[RPBE + transition-state theory with a kT/h prefactor] a Si dangling bond (backed by two Si and one O) near the interface of HfO2/SiO2 on Si(001), 0.6 Å into the Si from interface 1, the upper (001) face of Si against SiO2, total charge 0, reaction: Si-H + HCl → Si-Cl + H2 (remark: one path at one site in one model; the products have a lower arrangement; not checked against measurements): zero-point-corrected log10 of the reverse reaction rate in s⁻¹ at 125 °C = -10.4, zero-point-corrected log10 of the reverse reaction rate in s⁻¹ at 400 °C = -0.6